r2SCAN+rVV10 gives monoclinic C₁₄H₁₆O₈S in P2₁, monoclinic an electrons per atom (filled shells, C 2p) of 2.7, a band centre from the valence band top (filled shells, C 2p) of -4.55 eV, an electrons per atom (filled shells, H 1s) of 0.6, a band centre from the valence band top (filled shells, H 1s) of -4.79 eV, an electrons per atom (filled shells, O 2p) of 4.5 and a band centre from the valence band top (filled shells, O 2p) of -3.60 eV.

DFT (r2SCAN) gives tetragonal Mg₃Ni₂Ag in P4/mmm, tetragonal an electrons per atom (filled shells, Ni 3d) of 9.1, a band centre from the Fermi level (filled shells, Ni 3d) of -1.66 eV, an electrons per atom (filled shells, Ag 4d) of 9.9 and a band centre from the Fermi level (filled shells, Ag 4d) of -5.34 eV.

r2SCAN+U+rVV10 predicts that TlFe2Br6 in C2 has an electrons per atom (filled shells, Tl 6s) of 2.0, a band centre from the valence band top (filled shells, Tl 6s) of -3.50 eV, an electrons per atom (filled shells, Tl 6p) of 0.8, an electrons per atom (filled shells, Fe 3d) of 6.1, a band centre from the valence band top (filled shells, Fe 3d) of -4.74 eV and an electrons per atom (filled shells, Br 4p) of 5.5.

DFT (r2SCAN) predicts that monoclinic La₂Pd₂In₃ in C2/m, monoclinic has an electrons per atom (filled shells, In 5s) of 1.1, a band centre from the Fermi level (filled shells, In 5s) of -5.85 eV, an electrons per atom (filled shells, In 5p) of 2.0 and a band centre from the Fermi level (filled shells, In 5p) of -2.58 eV.

DFT (r2SCAN) gives tetragonal Ta₂Pd₉Ag in P4/mmm, tetragonal an electrons per atom (filled shells, Ta 5d) of 3.6, a band centre from the Fermi level (filled shells, Ta 5d) of -3.69 eV, an electrons per atom (filled shells, Pd 4d) of 9.3, a band centre from the Fermi level (filled shells, Pd 4d) of -3.36 eV, an electrons per atom (filled shells, Ag 4d) of 9.8 and a band centre from the Fermi level (filled shells, Ag 4d) of -4.20 eV.

DFT (r2SCAN) predicts that orthorhombic Y₃ScSn₂ in Ibam, orthorhombic has an electrons per atom (filled shells, Sn 5p) of 3.3 and a band centre from the Fermi level (filled shells, Sn 5p) of -2.05 eV.

r2SCAN+rVV10 gives TlInZrSe3 in P21/m an electrons per atom (filled shells, Tl 6s) of 1.8, a band centre from the valence band top (filled shells, Tl 6s) of -5.52 eV, an electrons per atom (filled shells, Tl 6p) of 1.0, an electrons per atom (filled shells, In 5s) of 1.5, a band centre from the valence band top (filled shells, In 5s) of -3.89 eV and an electrons per atom (filled shells, In 5p) of 1.4.

r2SCAN+rVV10 gives monoclinic CsRb₂TlBr₄ in P2/m, monoclinic an electrons per atom (filled shells, Cs 5p) of 6.0, a band centre from the valence band top (filled shells, Cs 5p) of -6.63 eV, an electrons per atom (filled shells, Rb 4p) of 6.0, a band centre from the valence band top (filled shells, Rb 4p) of -9.23 eV, an electrons per atom (filled shells, Tl 6s) of 2.0 and a band centre from the valence band top (filled shells, Tl 6s) of -3.25 eV.

DFT (r2SCAN) predicts that MoNiB2 in P21/m has an electrons per atom (filled shells, Mo 4d) of 5.1, a band centre from the Fermi level (filled shells, Mo 4d) of -3.37 eV, an electrons per atom (filled shells, Ni 3d) of 8.7, a band centre from the Fermi level (filled shells, Ni 3d) of -2.95 eV, an electrons per atom (filled shells, B 2p) of 2.6 and a band centre from the Fermi level (filled shells, B 2p) of -5.43 eV.

r2SCAN+U gives NaCr2Cl6 in C2/m an electrons per atom (filled shells, Cr 3d) of 4.5, a band centre from the valence band top (filled shells, Cr 3d) of -3.46 eV, an electrons per atom (filled shells, Cl 3p) of 5.5 and a band centre from the valence band top (filled shells, Cl 3p) of -4.27 eV.

DFT (r2SCAN) gives orthorhombic Mg₂NiRhP₂ in Ibam, orthorhombic an electrons per atom (filled shells, Ni 3d) of 8.9, a band centre from the Fermi level (filled shells, Ni 3d) of -2.46 eV, an electrons per atom (filled shells, Rh 4d) of 8.5, a band centre from the Fermi level (filled shells, Rh 4d) of -3.45 eV, an electrons per atom (filled shells, P 3p) of 4.3 and a band centre from the Fermi level (filled shells, P 3p) of -4.57 eV.

DFT (r2SCAN) gives monoclinic K₃Ta₂AsS₁₁ in Cc, monoclinic an electrons per atom (filled shells, K 3p) of 6.0, a band centre from the valence band top (filled shells, K 3p) of -13.19 eV, an electrons per atom (filled shells, Ta 5d) of 3.7, an electrons per atom (filled shells, As 4s) of 1.7, a band centre from the valence band top (filled shells, As 4s) of -10.45 eV and an electrons per atom (filled shells, As 4p) of 2.8.

DFT (r2SCAN) predicts that hP16-WB₃ has an electrons per atom (filled shells, W 5d) of 4.7, a band centre from the Fermi level (filled shells, W 5d) of -4.62 eV, an electrons per atom (filled shells, B 2p) of 2.5 and a band centre from the Fermi level (filled shells, B 2p) of -5.55 eV.

DFT (r2SCAN) predicts that monoclinic LiSi₂As₃ in Cc, monoclinic has an electrons per atom (filled shells, Si 3p) of 2.4, an electrons per atom (filled shells, As 4s) of 1.6, a band centre from the valence band top (filled shells, As 4s) of -10.86 eV, an electrons per atom (filled shells, As 4p) of 3.8 and a band centre from the valence band top (filled shells, As 4p) of -2.93 eV.

DFT (r2SCAN) predicts that rhombohedral Rb₂Pb(CO₃)₂ in R3̄m, rhombohedral has an electrons per atom (filled shells, C 2p) of 1.4, a band centre from the valence band top (filled shells, C 2p) of -5.85 eV, an electrons per atom (filled shells, O 2p) of 4.8 and a band centre from the valence band top (filled shells, O 2p) of -2.99 eV.

DFT (r2SCAN) gives monoclinic YWO₄Cl in C2/m, monoclinic an electrons per atom (filled shells, Cl 3p) of 5.5 and a band centre from the valence band top (filled shells, Cl 3p) of -1.02 eV.

r2SCAN+rVV10 predicts that triclinic C₁₁H₁₀N₂O₄ in P1̄, triclinic has an electrons per atom (filled shells, C 2p) of 2.6, a band centre from the valence band top (filled shells, C 2p) of -5.08 eV, an electrons per atom (filled shells, H 1s) of 0.6, a band centre from the valence band top (filled shells, H 1s) of -6.63 eV, an electrons per atom (filled shells, O 2p) of 4.6 and a band centre from the valence band top (filled shells, O 2p) of -3.85 eV.

DFT (r2SCAN) gives Ni8RhTe8 in Fm-3m an electrons per atom (filled shells, Te 5p) of 4.3 and a band centre from the Fermi level (filled shells, Te 5p) of -4.35 eV.

DFT (r2SCAN) gives hexagonal Pt₂HfGa in P6₃/mmc, hexagonal an electrons per atom (filled shells, Pt 5d) of 8.9, a band centre from the Fermi level (filled shells, Pt 5d) of -3.93 eV, an electrons per atom (filled shells, Hf 5d) of 2.8, a band centre from the Fermi level (filled shells, Hf 5d) of -3.03 eV, an electrons per atom (filled shells, Ga 4s) of 1.2 and a band centre from the Fermi level (filled shells, Ga 4s) of -7.33 eV.

DFT (r2SCAN) predicts that orthorhombic Hf₄InSn in Cmmm, orthorhombic has an electrons per atom (filled shells, Hf 5d) of 3.0, a band centre from the Fermi level (filled shells, Hf 5d) of -1.83 eV, an electrons per atom (filled shells, In 5s) of 1.1, a band centre from the Fermi level (filled shells, In 5s) of -6.31 eV, an electrons per atom (filled shells, In 5p) of 2.3 and a band centre from the Fermi level (filled shells, In 5p) of -3.38 eV.

DFT (r2SCAN) predicts that tetragonal ordered HfRhCuIn₀.₅Al₀.₅ in P4̄m2, tetragonal has an electrons per atom (filled shells, In 5s) of 1.1, a band centre from the Fermi level (filled shells, In 5s) of -6.73 eV, an electrons per atom (filled shells, In 5p) of 2.6, a band centre from the Fermi level (filled shells, In 5p) of -3.28 eV, an electrons per atom (filled shells, Al 3p) of 2.5 and a band centre from the Fermi level (filled shells, Al 3p) of -3.32 eV.

DFT (r2SCAN) gives orthorhombic BaCoP in Cmce, orthorhombic an electrons per atom (filled shells, Ba 5p) of 6.0, a band centre from the Fermi level (filled shells, Ba 5p) of -13.81 eV, an electrons per atom (filled shells, Co 3d) of 8.0, a band centre from the Fermi level (filled shells, Co 3d) of -1.87 eV, an electrons per atom (filled shells, P 3p) of 4.3 and a band centre from the Fermi level (filled shells, P 3p) of -3.47 eV.

r2SCAN+rVV10 predicts that PbCd3Cl8 in R-3m has an electrons per atom (filled shells, Pb 6s) of 2.0, a band centre from the valence band top (filled shells, Pb 6s) of -5.78 eV, an electrons per atom (filled shells, Pb 6p) of 1.3, an electrons per atom (filled shells, Cd 4d) of 10, a band centre from the valence band top (filled shells, Cd 4d) of -7.17 eV and an electrons per atom (filled shells, Cl 3p) of 5.6.

r2SCAN+U predicts that monoclinic LaCrF₇ in P2₁/c, monoclinic has an electrons per atom (filled shells, F 2p) of 5.5 and a band centre from the valence band top (filled shells, F 2p) of -2.77 eV.

DFT (r2SCAN) predicts that monoclinic BaTe₄O₉ in C2/c, monoclinic has an electrons per atom (filled shells, Ba 5p) of 5.9, a band centre from the valence band top (filled shells, Ba 5p) of -10.62 eV, an electrons per atom (filled shells, Te 5s) of 1.4, a band centre from the valence band top (filled shells, Te 5s) of -8.24 eV, an electrons per atom (filled shells, Te 5p) of 1.9 and a band centre from the valence band top (filled shells, Te 5p) of -4.36 eV.

DFT (r2SCAN) gives monoclinic La₄CoBi in C2/m, monoclinic an electrons per atom (filled shells, Bi 6s) of 1.6, a band centre from the Fermi level (filled shells, Bi 6s) of -11.03 eV, an electrons per atom (filled shells, Bi 6p) of 3.6 and a band centre from the Fermi level (filled shells, Bi 6p) of -2.70 eV.

DFT (r2SCAN) gives gamma-Ag₃SI an electrons per atom (filled shells, Ag 4d) of 9.9, a band centre from the valence band top (filled shells, Ag 4d) of -3.30 eV, an electrons per atom (filled shells, S 3p) of 4.9, a band centre from the valence band top (filled shells, S 3p) of -2.96 eV, an electrons per atom (filled shells, I 5p) of 5.5 and a band centre from the valence band top (filled shells, I 5p) of -2.47 eV.

DFT (r2SCAN) gives monoclinic Ba₈Sn₂Sb in C2/m, monoclinic an electrons per atom (filled shells, Ba 5p) of 6.0, a band centre from the Fermi level (filled shells, Ba 5p) of -14.54 eV, an electrons per atom (filled shells, Sn 5s) of 1.7, a band centre from the Fermi level (filled shells, Sn 5s) of -6.55 eV, an electrons per atom (filled shells, Sn 5p) of 4.3 and a band centre from the Fermi level (filled shells, Sn 5p) of -1.19 eV.

DFT (r2SCAN) gives Ca5TaN5 in Pbcm an electrons per atom (filled shells, Ta 5d) of 3.0, a band centre from the valence band top (filled shells, Ta 5d) of -2.62 eV, an electrons per atom (filled shells, N 2p) of 4.6 and a band centre from the valence band top (filled shells, N 2p) of -1.41 eV.

r2SCAN+rVV10 gives rhombohedral Ba₈PN₃I₄ in R3̄m, rhombohedral an electrons per atom (filled shells, I 5p) of 5.7 and a band centre from the valence band top (filled shells, I 5p) of -3.47 eV.

r2SCAN+rVV10 predicts that monoclinic K₂BiPuSe₄ in P2/m, monoclinic has an electrons per atom (filled shells, K 3p) of 6.0, a band centre from the valence band top (filled shells, K 3p) of -14.03 eV, an electrons per atom (filled shells, Bi 6s) of 2.0, a band centre from the valence band top (filled shells, Bi 6s) of -10.49 eV, an electrons per atom (filled shells, Bi 6p) of 2.2 and an electrons per atom (filled shells, Pu 6d) of 2.0.

r2SCAN+rVV10 gives Ca5Au2Sb5 in C2/m an electrons per atom (filled shells, Au 5d) of 9.8, a band centre from the Fermi level (filled shells, Au 5d) of -5.18 eV, an electrons per atom (filled shells, Sb 5s) of 1.8, a band centre from the Fermi level (filled shells, Sb 5s) of -9.47 eV, an electrons per atom (filled shells, Sb 5p) of 4.4 and a band centre from the Fermi level (filled shells, Sb 5p) of -2.62 eV.